Compound & Space group & System & Functional & Result \\
\hline
SrHCl & #129 & - & the Bethe-Salpeter equation (on r²SCAN's bands) & binding energy of the lowest singlet exciton by the Bethe-Salpeter equation 0.534 eV; height of the first bright exciton above the lowest singlet 0.000 meV; separation of the lowest singlet from the first that isn't dark 0.000 meV; total oscillator strength of the first bright exciton 0.82 per nm³; best-polarised oscillator strength of the first bright exciton 2.5 per nm³; height of the lowest singlet exciton above the lowest triplet 402.8 meV \\
BiCsF$_{6}$ & #148 & gap: G0W0 & the Bethe-Salpeter equation (on r²SCAN's bands) & binding energy of the lowest singlet exciton by the Bethe-Salpeter equation 3.286 eV; height of the first bright exciton above the lowest singlet 687 meV; total oscillator strength of the first bright exciton 0.84 per nm³; best-polarised oscillator strength of the first bright exciton 1.3 per nm³; height of the lowest singlet exciton above the lowest triplet 353.4 meV \\
CsCu3O2 & P-3m1 & - & the Bethe-Salpeter equation (on r²SCAN's bands) & binding energy of the lowest singlet exciton by the Bethe-Salpeter equation 0.489 eV; height of the first bright exciton above the lowest singlet 123 meV; total oscillator strength of the first bright exciton 2.08 per nm³; best-polarised oscillator strength of the first bright exciton 3.1 per nm³; height of the lowest singlet exciton above the lowest triplet 252.8 meV \\
YSbBr$_{6}$ & #5 & - & the Bethe-Salpeter equation (on r²SCAN's bands) & binding energy of the lowest singlet exciton by the Bethe-Salpeter equation 0.658 eV; height of the first bright exciton above the lowest singlet 0.000 meV; total oscillator strength of the first bright exciton 2.29 per nm³; best-polarised oscillator strength of the first bright exciton 6.9 per nm³; height of the lowest singlet exciton above the lowest triplet 838.7 meV \\